Simulation summary

Crystal, Symmetry, Theory, Result
PdYLiSi, F-43m, DFT (PBEsol), orientationally averaged effective hole mass (harmonic average) 0.279 m_e; Voigt–Reuss–Hill shear modulus 44.22 GPa; E_Hill 116.2 GPa; C11 149.5 GPa; C12 81.25 GPa
PtMg₂BaSi, I4mm, r2SCAN+rVV10, cell volume per atom 23.1 A^3/atom